First-principles data

- cobalt metal (space group Fm-3m), fully relaxed (111)[11-2] shear deformation: DFT-PBEsol interatomic distance of the Co-Co neighbours stretched most by the load at 0% strain in shear 2.452 Å, interatomic distance of the Co-Co neighbours stretched most by the load at 1.4% strain in shear 2.467 Å, interatomic distance of the Co-Co neighbours stretched most by the load at 3.5% strain in shear 2.489 Å, interatomic distance of the Co-Co neighbours stretched most by the load at 7% strain in shear 2.527 Å